{"formula": "ScBiSb2Te6", "case": "sheet", "xc": "DFT (r2SCAN)", "remark": "doubtful", "ionization energy [eV]": 4.95}
{"formula": "GaSe (gallium selenide)", "case": "sheet, in-plane εxx = εyy = +0.75%", "xc": "PBEsol+D3", "ionization energy [eV]": 5.84}
{"formula": "Al4N3Cl3", "case": "sheet", "xc": "DFT-PBE", "remark": "doubtful", "ionization energy [eV]": 6.53}
{"formula": "GeCrTe3", "case": "sheet", "xc": "DFT-PBE", "ionization energy [eV]": 4.96}
{"formula": "BiSbSeTe2", "case": "sheet, uniaxial ε = +1.5% along the shortest lattice translation", "xc": "DFT-PBE", "ionization energy [eV]": 5.17}
{"formula": "BaPbSn2F8", "case": "sheet", "xc": "DFT-PBE", "ionization energy [eV]": 6.02}
{"formula": "ZnCl2 (zinc chloride)", "case": "sheet, in-plane εxx = εyy = -1%", "xc": "revPBE+D3(BJ)", "ionization energy [eV]": 7.65}
{"formula": "Sb2S3 (antimony sulfide)", "case": "sheet, in-plane uniaxial ε = +2%, ⊥ shortest lattice translation", "xc": "DFT-PBEsol", "ionization energy [eV]": 5.39}
{"formula": "GaSbSeTe2", "case": "sheet", "xc": "hybrid DFT (HSE06)", "remark": "doubtful", "ionization energy [eV]": 5.39}
{"formula": "GeSb2S4", "case": "sheet", "xc": "hybrid DFT (HSE06)", "remark": "doubtful: the step to a band edge, which was taken from another method's bands, may not hold here", "ionization energy [eV]": 5.34}
{"formula": "MoS2 (molybdenum disulphide)", "case": "sheet, uniaxial ε = +0.75% along the shortest lattice translation", "xc": "PW91", "ionization energy [eV]": 5.98}
{"formula": "Bi2InSb3Te9", "case": "sheet", "xc": "PBE+D3(BJ)", "remark": "doubtful", "ionization energy [eV]": 5.00}
{"formula": "SnGeRhVTe6", "case": "sheet, in-plane εxx = εyy = +2.4%", "xc": "DFT-PBE", "remark": "doubtful", "ionization energy [eV]": 4.98}
{"formula": "ZrSSe", "case": "sheet", "xc": "DFT-PBE", "remark": "doubtful", "ionization energy [eV]": 5.94}
{"formula": "MoTe4Br", "case": "sheet, in-plane uniaxial ε = +2%, ⊥ shortest lattice translation", "xc": "DFT-PBEsol", "ionization energy [eV]": 4.99}
{"formula": "Hf2ZrS6", "case": "sheet, in-plane εxx = εyy = +1.5%", "xc": "DFT-PBE", "ionization energy [eV]": 6.46}
{"formula": "Sb2SSeTe", "case": "sheet, in-plane εxx = εyy = +3%", "xc": "DFT-PBE", "remark": "doubtful", "ionization energy [eV]": 5.20}
{"formula": "InGaTe2", "case": "sheet", "xc": "HSE03", "remark": "doubtful", "ionization energy [eV]": 5.61}
{"formula": "HfSeTe", "case": "sheet, in-plane εxx = εyy = +6%", "xc": "DFT (r2SCAN)", "remark": "doubtful", "ionization energy [eV]": 5.53}
{"formula": "GaSbBr6", "case": "sheet, +6% biaxial strain in its plane", "xc": "DFT-PBE", "ionization energy [eV]": 6.99}
{"formula": "ZrHfS2Se2", "case": "sheet", "xc": "HSE06@PBE", "ionization energy [eV]": 6.36}
{"formula": "Ta2MoS6", "case": "sheet", "xc": "DFT-PBEsol", "ionization energy [eV]": 5.90}
{"formula": "NbSeI2", "case": "sheet", "xc": "DFT-PBEsol", "ionization energy [eV]": 5.21}
{"formula": "CaHCl (calcium hydride chloride)", "case": "sheet", "xc": "PBE0@PBE", "ionization energy [eV]": 7.32}